Simulation summary

We ran transition-state theory on ωB97M-V//PBE0-D3(BJ) on the gas-phase reaction GaMe2Cl + HF → GaMe2F + HCl (remark: not checked against measurements; the saddle lies below the separated products; the reactants first form a complex; the barrier from the reactants' complex may be much higher) and found that its log10 of the rate per molecule in s⁻¹ at a co-reactant partial pressure of 100 Pa and 200 °C is 3.2, its log10 of the rate per molecule in s⁻¹ at a co-reactant partial pressure of 100 Pa and 300 °C is 3.1 and its log10 of the rate per molecule in s⁻¹ at a co-reactant partial pressure of 100 Pa and 400 °C is 3.1. When the gas-phase reaction TeI2 + H2O → TeI(OH) + HI is calculated with transition-state theory on ωB97M-V//PBE0-D3(BJ) (remark: not checked against measurements; the barrier from the reactants' complex may be much higher), the log10 of the rate per molecule in s⁻¹ at a co-reactant partial pressure of 100 Pa and 200 °C is -13.5, the log10 of the rate per molecule in s⁻¹ at a co-reactant partial pressure of 100 Pa and 300 °C is -10.7 and the log10 of the rate per molecule in s⁻¹ at a co-reactant partial pressure of 100 Pa and 400 °C is -8.7. We ran transition-state theory on CCSD(T)//PBE0-D3(BJ) on the gas-phase reaction ZrCp2Cl2 + NH3 → ZrCpCl2(NH2) + CpH (remark: not checked against measurements; the barrier from the reactants' complex may be much higher) and found that its log10 of the rate per molecule in s⁻¹ at a co-reactant partial pressure of 100 Pa and 200 °C is -13.8, its log10 of the rate per molecule in s⁻¹ at a co-reactant partial pressure of 100 Pa and 300 °C is -10.9 and its log10 of the rate per molecule in s⁻¹ at a co-reactant partial pressure of 100 Pa and 400 °C is -8.9. When the gas-phase reaction SiH3(NEt2) + NH3 → SiH2(NH2)(NEt2) + H2 is calculated with transition-state theory on r2SCAN-D4//PBE0-D3(BJ) (remark: not checked against measurements; the barrier from the reactants' complex may be much higher), the log10 of the rate per molecule in s⁻¹ at a co-reactant partial pressure of 100 Pa and 200 °C is -12.6, the log10 of the rate per molecule in s⁻¹ at a co-reactant partial pressure of 100 Pa and 300 °C is -10.1 and the log10 of the rate per molecule in s⁻¹ at a co-reactant partial pressure of 100 Pa and 400 °C is -8.3. When the gas-phase reaction Zr(OEt)4 + NH3 → Zr(NH2)(OEt)3 + EtOH is calculated with transition-state theory on CCSD(T)//PBE0-D3(BJ) (remark: not checked against measurements; the saddle lies below the separated products; the barrier from the reactants' complex may be much higher), the log10 of the rate per molecule in s⁻¹ at a co-reactant partial pressure of 100 Pa and 200 °C is -2.3, the log10 of the rate per molecule in s⁻¹ at a co-reactant partial pressure of 100 Pa and 300 °C is -1.5 and the log10 of the rate per molecule in s⁻¹ at a co-reactant partial pressure of 100 Pa and 400 °C is -0.9. We ran transition-state theory on ωB97M-V//PBE0-D3(BJ) on the gas-phase reaction SnBr4 + HF → SnFBr3 + HBr (remark: not checked against measurements; the barrier from the reactants' complex may be much higher) and found that its log10 of the rate per molecule in s⁻¹ at a co-reactant partial pressure of 100 Pa and 200 °C is -4.8, its log10 of the rate per molecule in s⁻¹ at a co-reactant partial pressure of 100 Pa and 300 °C is -3.3 and its log10 of the rate per molecule in s⁻¹ at a co-reactant partial pressure of 100 Pa and 400 °C is -2.3. We ran transition-state theory on CCSD(T)//PBE0-D3(BJ) on the gas-phase reaction MoOBr4 + H2 → Mo(O)HBr3 + HBr (remark: not checked against measurements) and found that its log10 of the rate per molecule in s⁻¹ at a co-reactant partial pressure of 100 Pa and 200 °C is -8.3, its log10 of the rate per molecule in s⁻¹ at a co-reactant partial pressure of 100 Pa and 300 °C is -6.2 and its log10 of the rate per molecule in s⁻¹ at a co-reactant partial pressure of 100 Pa and 400 °C is -4.7. We ran transition-state theory on ωB97M(2)//PBE0-D3(BJ) on the gas-phase reaction GaCp + H2O → Ga(OH) + CpH (remark: not checked against measurements; the barrier from the reactants' complex may be much higher) and found that its log10 of the rate per molecule in s⁻¹ at a co-reactant partial pressure of 100 Pa and 200 °C is -5.7, its log10 of the rate per molecule in s⁻¹ at a co-reactant partial pressure of 100 Pa and 300 °C is -4.1 and its log10 of the rate per molecule in s⁻¹ at a co-reactant partial pressure of 100 Pa and 400 °C is -3.0.